{"formula": "ethanethiol on the bare NiAl(110) surface", "case": "molecular adsorption, coverage 1.08 nm⁻²", "xc": "r²SCAN+rVV10", "shortest bond from adsorbate S to surface Ni [Å]": 2.23, "largest change in S-C bond length on adsorption [Å]": 0.011}
{"formula": "a parallel bilayer of InSe sliding from AbbA BccB to AbbA CaaC stacking", "case": "under a vertical pressure of 0.5 GPa, sites lettered from the bottom, anions in capitals", "xc": "optB86b-vdW", "remark": "not checked against measurements; sensitive to the choice of valence shells", "energy of a shear domain wall (Frenkel-Kontorova model) [eV/nm]": 0.727, "energy of a tensile domain wall (Frenkel-Kontorova model) [eV/nm]": 1.206, "width of a tensile domain wall (Frenkel-Kontorova model) [nm]": 4.89}
{"formula": "gallium nitride", "case": "N antisite on the Ga site, net spin moment: 1 μB for charge +1, 0 μB for charge 0", "xc": "HSE06", "remark": "such barriers missed their lab check, and real ones can be far lower", "classical capture barrier from the configuration-coordinate curves (electron capture at charge +1) [eV]": 0.37, "Marcus capture barrier (electron capture at charge +1) [eV]": 0.21, "Marcus capture barrier (hole capture at charge 0) [eV]": 0.58}
{"formula": "vacant Si site on the (001) surface of C49-phase TiSi2 with mixed Si/Ti termination", "case": "unreconstructed", "xc": "r²SCAN + transition-state theory with r²SCAN vibrations", "remark": "this method missed its lab check on pure metals' adatoms; this ideal face wouldn't be stable in equilibrium", "log10 of the defect's own diffusion coefficient in cm²/s at 300 °C (across [100])": -19.9, "log10 of the surface mass-transport diffusivity δD in cm³/s at 100 °C (across [100], stoichiometric crystal)": -50.5, "log10 of the surface mass-transport diffusivity δD in cm³/s at 300 °C (across [100], stoichiometric crystal)": -36.0, "log10 of the surface mass-transport diffusivity δD in cm³/s at 400 °C (across [100], stoichiometric crystal)": -32.0}
{"formula": "Si0.5Ge0.5(100)-(2×1), with one F on each dimer atom", "case": "etch step (*Ge)2(*GeF)SiF + HF(g) → (*Ge)2SiF2 + *GeHF (HF breaking the Si-Ge dimer bond), at a site where one Si atom starts bonded to F at 1.59, Ge at 2.38, Ge at 2.39, Ge at 2.46 Å, 1.22 nm² cell", "xc": "r²SCAN+rVV10", "remark": "one random arrangement of the alloy", "Si-F distance at the transition state (a bond that the reaction forms) [Å]": 1.92, "Ge-H distance at the transition state (a bond that the reaction forms) [Å]": 2.17, "F-H distance at the transition state (a bond that the reaction breaks) [Å]": 0.99, "Si-Ge distance at the transition state (a bond that the reaction breaks) [Å]": 3.03, "lower bound on the transition state's imaginary frequency [cm-1]": 301}
{"formula": "cleavage of the Si-O bond in the HSQ model cluster SiH2(OSiH3)-OSiH3 by aqueous F⁻", "case": "with 3 extra explicit water molecules and 1 M etchant, via an associative route", "xc": "ωB97M-V/C-PCM//B3LYP-D4", "remark": "this method missed its lab check; no saddle was found, so a constrained structure stands in for it", "Gibbs energy of the first transition state relative to the separated reactants (Si-F forms, 25 °C) [kJ/mol]": 118.5, "Gibbs energy of the second transition state relative to the separated reactants (Si-O breaks, 25 °C) [kJ/mol]": 68.1}
{"formula": "gaseous WH⁺", "case": "cation of: tungsten monohydride", "xc": "ωB97M-V//ωB97X-D3(BJ)", "ground-state spin multiplicity": 5}
{"formula": "m-hafnium oxide", "case": "Cu substituting for Hf, total spin moment of 1 μB in the 0 charge state and 2 μB in the -1 charge state, with a metastable structure in the -1 charge state", "xc": "r2SCAN", "remark": "the same atoms are lower as another defect; a lower electronic state was found; one vibration describes it poorly; such values missed their lab check", "effective phonon energy (charge 0, along the 0/-1 configuration coordinate) [meV]": 26, "Huang Rhys factor (charge -1, from the geometry of charge 0)": 52, "effective phonon energy (charge -1, along the 0/-1 configuration coordinate) [meV]": 28, "emission width at 0 K (electron capture at charge 0) [eV]": 0.40}